Q: What does r2SCAN+rVV10 give for the reaction AlMe2(OiPr) → C5H12AlO* + H* (by C-H scission; AlMe2(OiPr) = isopropoxodimethylaluminium) on bare Cu(111) (0.88 nm² cell) (remark: not checked against measurements)?
A: The reaction energy (from the separated reactants to the adsorbed products) is -0.97 eV.

Task: estimate the transition-state theory on optB88-vdW//r2SCAN+rVV10 result for (cyclopentadienyl)tris(dimethylamido)hafnium adsorbed on a full inhibitor layer of C6H6 (bound by C6H6 → C6H5* + ½ H2; 2.7 per nm²), less one molecule per cell, on bare W(110) (1.48 nm² cell) (remark: not checked against measurements; with estimated vibrations).
Answer: Arrhenius activation energy of molecular desorption (250 °C) 1.79 eV, log10 of the rate constant of molecular desorption in s⁻¹ (150 °C) 2.7, log10 of the rate constant of molecular desorption in s⁻¹ (250 °C) 6.8 and log10 of the rate constant of molecular desorption in s⁻¹ (350 °C) 9.5

Task: estimate the r2SCAN+rVV10 result for Sr-substituted polar orthorhombic HfO2 with Sr on 3.12% of cation sites and 1.56% of the O sites vacant to compensate it (ε_biax = -2%, (001) film, one Hf31SrO63 SQS, monodomain, axes: 1 long, 3 along P (P = 0 in fluorite)) (remark: not checked against measurements).
Answer: piezoelectric constant d33,f of a clamped film (along its normal) -2.14 pm/V

Q: What does rev-vdW-DF2 give for the RhH(PF3)4/Rh(111) adsorption system (remark: an adsorbed state has a lower form, perhaps behind a barrier)?
A: The shortest bond from adsorbate Rh to surface Rh is 2.90 Å, the shortest bond from adsorbate P to surface Rh is 2.44 Å, the shortest bond from adsorbate H to surface Rh is 1.77 Å, the longest Rh-P bond length within the adsorbate is 2.38 Å, the longest F-P bond length within the adsorbate is 1.63 Å and the Rh-H bond length within the adsorbate is 1.84 Å.

Q: What does B3LYP-D4/C-PCM give for the intermediate in the aqueous cleavage of the Si-O bond of Si(OSiH3)2(SiH3)-OSiH3 (a cluster model of silicon's native oxide) by water (3 further explicit waters, in pure water, associative path; at this point: adduct)?
A: The Si-O distance (bond to the leaving group) is 1.870 Å.

Task: estimate the HSE06 result for Co on Ge's site in zinc-blende GeSi (F-43m) (remark: this method missed its lab check).
Answer: highest stable charge 0.00 e

Q: What does HSE06 give for Rh3Y (P6_3/mmc) (r²SCAN geometry)?
A: The product ρλ of resistivity and mean free path (constant mean free path, along a) is 11.7 ×10⁻¹⁶ Ω m², the product ρλ of resistivity and mean free path (constant mean free path, along c) is 14.7 ×10⁻¹⁶ Ω m² and the product ρλ of resistivity and mean free path (constant mean free path, from the conductivity's mean over directions) is 12.6 ×10⁻¹⁶ Ω m².

Task: estimate the HSE06 on r2SCAN geometries result for a Zn atom (bonded to 4 O at 1.93 to 2.05 Å) (the lower in coupling of 2 such) in amorphous indium gallium zinc oxide with an atomic ratio of In:Ga:Zn = 1:3:2 (defect-free, melt-quenched sample 2) (remark: such values missed their lab check; a learned potential made the glass).
Answer: quadrupole coupling C_Q of ⁶⁷Zn -21.1 MHz

Task: estimate the RPBE//r2SCAN+rVV10 result for bare Ir(111) following fluorine adsorption, 11.8 × 10¹⁴ cm⁻² F added (lateral cell area of 0.76 nm²) (remark: r2SCAN+rVV10 missed its lab check on level shifts).
Answer: work function 7.84 eV and change in work function from the unmodified surface 2.49 eV

Q: What does LAK on r2SCAN geometries give for 4H-SiC (P63mc) with As on 0.781% of the C sites (3.8×10²⁰ cm⁻³) (periodic array of neutral dopants, site beside 4 Si (hexagonal), at the undoped r2SCAN lattice, site symmetry 3m, no spin-orbit coupling) (remark: not checked against measurements; another form is close in energy, and other methods may prefer it)?
A: The number of free electrons per dopant is 1.

Q: What does rev-vdW-DF2 give for NbCl5(ads) → NbCl4(ads) + Cl(ads) on Si-terminated NbSi2(10-12) (remark: the surface itself rearranges; it probably has a faster way to split)?
A: The Nb-Cl distance in the transition state (breaking bond) is 3.46 Å, the magnitude of the transition state's imaginary frequency (rigid slab) is 16 cm-1, the net Bader charge on the adsorbate in the transition state is -1.45 e and the zero-point correction to the forward barrier is -0.02 eV.

Task: estimate the HSE06 result for F on O's site in amorphous Ga-Zn oxide (Ga:Zn = 1:1) (at an O site originally bonded to Ga at 1.84 Å, Ga at 1.86 Å, Zn at 1.94 Å) (remark: a learned potential made the glass; not checked against measurements; one site in one model).
Answer: transition level below conduction band (+1/-1) -0.36 eV

Q: What does LAK on r2SCAN geometries give for an In atom (bonded to 6 O; 2.92 Å from the defect) at interstitial H (charge +1; as a hydroxyl; nearest metals Zn at 2.5 Å, Ga at 2.5 Å, In at 2.6 Å, In at 2.8 Å and In at 2.9 Å) in amorphous indium gallium zinc oxide with an atomic ratio of In:Ga:Zn = 3:1:2 (remark: such values missed their lab check, which had only other elements; a learned potential made the glass; the sign means little, as η is near 1)?
A: The quadrupole coupling C_Q of ¹¹⁵In is 157 MHz.

Task: estimate the r2SCAN+rVV10 result for one Pb atom on a substrate-free 1H-WSe2 single layer with an isolated Se vacancy in the upper atomic plane of Se (at the saddle point for penetration through the sheet).
Answer: height above the sheet's mid-plane -1.63 Å, Bader charge of Pb 0.46 e, Hirshfeld moment of Pb 0.18 μB, net spin moment 2 μB, shortest Pb-Se distance 2.48 Å and shortest Pb-W distance 2.69 Å

Q: What does r2SCAN on r2SCAN+rVV10 geometries give for the reaction Si-CH3 + H2O → Si-OH + CH4 of one molecule with one Si-CH3 bond in organosilicate glass (SiCOH) with one methyl group to three Si (modelled as Si30C10O55H30) (at the bond with the lowest transition state found) (remark: barely checked against measurements; the glass is a bond-switching model; probably about 0.2 eV too low, to judge by coupled cluster on molecules)?
A: The activation barrier (from the molecule's lowest state beside the bond) is 1.81 eV.

Task: estimate the transition-state theory on r2SCAN+rVV10 result for the reaction Ru(PhEt)(Et-chd) → Ru(PhEt)* + Et-chd (with further changes of bonds; Ru(PhEt)(Et-chd) = (1-ethyl-1,4-cyclohexadiene)(ethylbenzene)ruthenium) on OH-terminated amorphous SiO2 (4.1 OH nm⁻²) (surface cell area 1.45 nm², p = 10 Pa) (remark: this method missed its lab check on sticking probabilities; a higher saddle may lie on the way; a lower path may exist; one patch of a glass that a learned potential made; other bonds change too; the products lie above the transition state; the slab has a lower form).
Answer: log10 of the reaction probability per collision (250 °C) -9.0

Q: What does HSE06 give for a S-for-N substitution (S_N) in wurtzite aluminium nitride (most favourable atomic arrangement for each defect charge) (remark: not checked against measurements)?
A: The transition level above the valence band top at a hydrostatic volume change of -1.5% (+1/0) is 5.330 eV, the transition level above the valence band top at a hydrostatic volume change of +1.5% (+1/0) is 5.236 eV, the transition level above the valence band top at -2% biaxial strain in the (001) plane (+1/0) is 5.445 eV, the transition level above the valence band top at +2% biaxial strain in the (001) plane (+1/0) is 5.084 eV, the transition level above the valence band top at -1% strain under uniaxial stress along [100] in the most favourable orientation (+1/0) is 5.310 eV and the transition level above the valence band top at +1% strain under uniaxial stress along [100] in the most favourable orientation (+1/0) is 5.244 eV.

Task: estimate the optB88-vdW//rev-vdW-DF2 result for CH3C(CH2)O(ads) → CH3C(CH)O(ads) + H(ads) on the Ru(0001) surface (remark: not checked against measurements).
Answer: reaction energy (each species adsorbed separately) -0.33 eV

Task: estimate the DLPNO-CCSD(T)/CBS//B3LYP-D4 plus ωB97M-V/SMD solvation result for the Si–O bond-breaking reaction of the SiO2 model cluster Si(OH)2F-OSiH3 with HF and HCl in water (extra explicit H2O: 3, etchant: 1 mol/L, preassociated, mechanism: associative) (remark: this method missed its lab check; in ωB97M-V/SMD it lies below a neighboring minimum, so is no barrier from that side).
Answer: Gibbs energy of the third transition state relative to the separated reactants (Si-O breaks, 25 °C) 29.7 kJ/mol

Q: What does ωB97X-D3(BJ) give for the gas-phase reaction Si(CH3)3(NHSi(CH3)3) + B(OH)(OSiH3)2 → Si(CH3)3(OB(OSiH3)2) + Si(CH3)3(NH2) (second reactant: a molecular model of boron's hydroxyl; surface modeled: silica)?
A: The activation entropy at 298 K and 1 bar (from separated reactants, singlet path) is -209.1 J/(mol K) and the zero-point contribution to the activation enthalpy (from separated reactants, singlet path) is 8.8 kJ/mol.

Task: estimate the transition-state theory on rev-vdW-DF2//r2SCAN+rVV10 result for the reaction H2(g) + Br* → H* + HBr(g) (exchange with a surface group; the two bonds swap partners) at a surface Ge atom on Br-passivated Ge(001)-(2×1) (2.56 nm² slab cell) (remark: not checked against measurements).
Answer: log10 of the rate of crossing the barrier in s⁻¹ (from the gas at 1 Torr, per free site, 300 °C) -11.2, log10 of the rate of crossing the barrier in s⁻¹ (from the gas at 1 Torr, per free site, 400 °C) -9.0 and log10 of the rate of crossing the barrier in s⁻¹ (from the gas at 1 Torr, per free site, 500 °C) -7.3

Task: estimate the r2SCAN result for a Ga atom (bonded to 4 O; 3.79 Å from the defect) at an O vacancy (charge 0; the missing O was bonded to 2 Ga and 1 Zn; nearest metals Zn at 1.6 Å, Ga at 1.8 Å, Ga at 1.8 Å, Zn at 3.2 Å and In at 3.4 Å) in amorphous InGaZnO4 (cooled at 270 K/ps) (remark: such values missed their lab check; a learned potential made the glass).
Answer: quadrupole coupling C_Q of ⁷¹Ga 7.8 MHz and field-gradient asymmetry η 0.62

Task: estimate the ωB97X-D3(BJ) result for gaseous RuF4⁺ (doublet, cation of: ruthenium tetrafluoride) (remark: a ground state's spin is unsure).
Answer: Ru-F distance (center to ligand) 1.754 Å, smallest F-Ru-F angle 105 degrees and largest F-Ru-F angle 118 degrees

Q: What does HSE06 give for Nb on Si's site in diamond cubic Si (Fd-3m) (charge 0, spin 1/2, about D2d symmetry, nucleus: Si with 4 Si at 2.34 to 2.36 Å, 3.88 Å from the atom with the most spin, mean of 8 alike) (remark: the isotropic part lacks core polarization)?
A: The principal ²⁹Si hyperfine value (smallest in size) is -24.6 MHz, the principal ²⁹Si hyperfine value (middle in size) is -24.6 MHz and the principal ²⁹Si hyperfine value (largest in size) is -28.1 MHz.